Calculated properties

When AlMo2Ti2 [R-3m, no. 166] is calculated with r2SCAN, the total magnetic moment per atom is 0.00 μ_B/atom.
When Ca3PbS4 [Cmmm] is calculated with r²SCAN+rVV10, the total magnetic moment per atom is 0.00 μ_B/atom.